r2SCAN+rVV10 gives a free-standing (-111) film of 2 cation layers cut from monoclinic (P21/c) HfO2 (in-plane lattice relaxed, with areas as cut, bare) (remark: not checked against measurements) a cation interlayer distance d_1,2, counted from the surface and averaged over the two sides of the slab of 3.222 Å.

r2SCAN+rVV10 predicts that a slab model of the monoclinic ZrO2 (110) surface (P21/c, free-standing, 8 cation layers) (with 3 NH3 taken up on each face per 39 Å² cell) (remark: not checked against measurements) has a cation interlayer distance d_1,2, counted from the surface and averaged over the two sides of the slab of 1.447 Å, a cation interlayer distance d_2,3, counted from the surface and averaged over the two sides of the slab of 2.158 Å, a cation interlayer distance d_3,4, counted from the surface and averaged over the two sides of the slab of 1.499 Å and a cation interlayer distance d_4,5, counted from the surface and averaged over the two sides of the slab of 2.136 Å.

r2SCAN+rVV10 gives a free-standing (111) film of 3 cation layers cut from polar orthorhombic (Pca21) Hf0.5Zr0.5O2 (polar axis c, Hf and Zr in alternate planes, with 4 × (O replaced by 2 F) on each face per 45 Å² cell) (remark: not checked against measurements; it may have no barrier to the lower form; only metastable) an interlayer spacing between cation layers 1 and 2 (numbered from the positively polarized surface) of 3.102 Å and an interlayer spacing between cation layers 2 and 3 (numbered from the positively polarized surface) of 3.130 Å.